Simulation summary

low-density non-crystalline InGaZnO₄ (mass density 5.24 g/cm³), Zn atom (bonded to 4 O at 1.94 to 2.02 Å), defect-free, quenched sample 2 / r2SCAN with semicore states (remark: such values missed their lab check; a learned potential made the glass) / ⁶⁷Zn C_Q 55.6 MHz
FNO adsorbed on hydroxylated α-cristobalite SiO₂(101) with 4.9 single Si–OH groups per nm², coverage 0.61 per nm², intact / HSE06-D3//r2SCAN+rVV10 (remark: the same calculation in r2SCAN+rVV10 missed its lab check) / adsorption energy, negative when adsorption is favourable -0.43 eV